S2SeZn3 (P31m)
functional: DFT-LDA
reciprocal of the direction-averaged inverse hole effective mass: 0.334 m_e

MoSSe (P-6m2)
functional: DFT-LDA
V/N: 18 Å^3/atom

CoFe2Ni (Pmmm)
functional: DFT (PBEsol)
magnetic moment: 1.8 μ_B/atom

In2PAs (P3m1)
functional: r²SCAN+D4
remark: without LO-TO splitting
highest optical phonon frequency at Γ: 309 cm^-1

Ag3In3Sb2 (Pmm2)
functional: TPSS
DOS within ~0.2 eV of EF: 0.400 states/eV per atom

AgCuO (Cmme), +2% uniaxial strain along [001], other dimensions held
functional: DFT (PBEsol)
minimum optical phonon frequency ω_min at the Γ point (imaginary modes negative): 33.56 cm^-1

C2N2Nb3Zr (Pm), in the unit cell of TaNb3C2N2
functional: DFT (PBE)
DOS within ~0.2 eV of EF: 0.531 states/eV per atom

Al2LaLuO6 (R32), under biaxial strain of +1.2% in the (0001) plane
functional: HSE06@PBE
calculated smallest direct gap: 7.165 eV

ordered InTe0.5Se0.25S0.25 (P3m1), ordered P3m1 structure with 12% unlike-atom pairs
functional: HSE06@PBE
calculated energy band gap: 0.5 eV

CCu3Hg (Pm-3m), (001)-plane biaxial strain: +2.4%, cell clamped out of plane
functional: r2SCAN meta-GGA
calculated energy band gap: 0.0 eV

beta-indium(III) selenide (R-3m)
functional: optB88-vdW
DOS within ~0.2 eV of EF: 0.098 states/eV per atom

CaCl4Hg, two-dimensional crystal
functional: PBE+D3(BJ)
calculated energy band gap: 2.6 eV